First-principles data

At the transition-state theory on r²SCAN+rVV10 with PBEsol's prefactor level, a single Mg atom adsorbed at a close-packed step of Ta(110) (remark: this method missed its lab check on barriers; the slab's magnetism may be an artefact; only a scale, as the barrier is under 3 kT) shows a hopping rate per path along the step edge, at its foot, at 400 °C of 1.8e+11 s⁻¹.
According to transition-state theory on RPBE, an isolated Nb adatom at the A step of stepped Ni(111) (square microfacet) (remark: the same calculation in r2SCAN+rVV10 missed its lab check on barriers; the adatom is metastable, as it's lower once it enters or rearranges the surface) has a hopping rate per path along the step edge, at its foot, at 25 °C of 1e+06 s⁻¹, a hopping rate per path along the step edge, at its foot, at 100 °C of 2.1e+07 s⁻¹, a hopping rate per path along the step edge, at its foot, at 250 °C of 6.3e+08 s⁻¹ and a hopping rate per path along the step edge, at its foot, at 400 °C of 4.2e+09 s⁻¹.
At the transition-state theory on RPBE with r²SCAN+rVV10's prefactor level, an isolated Cu adatom at the A step of stepped Re(0001) (square microfacet) (remark: the same calculation in r2SCAN+rVV10 missed its lab check on barriers) shows a hopping rate per path along the step edge, at its foot, at 25 °C of 5200 s⁻¹, a hopping rate per path along the step edge, at its foot, at 100 °C of 350000 s⁻¹, a hopping rate per path along the step edge, at its foot, at 250 °C of 4.2e+07 s⁻¹ and a hopping rate per path along the step edge, at its foot, at 400 °C of 6e+08 s⁻¹.
According to transition-state theory on r²SCAN+rVV10 with PBEsol's prefactor, a single Ta adatom at a close-packed step of V(110) (remark: this method missed its lab check on barriers; the adatom is metastable, as it's lower once it enters or rearranges the surface; the program warned about an electronic state) has a hopping rate per path along the step edge, at its foot, at 25 °C of 960000 s⁻¹, a hopping rate per path along the step edge, at its foot, at 100 °C of 1.8e+07 s⁻¹, a hopping rate per path along the step edge, at its foot, at 250 °C of 4.8e+08 s⁻¹ and a hopping rate per path along the step edge, at its foot, at 400 °C of 3e+09 s⁻¹.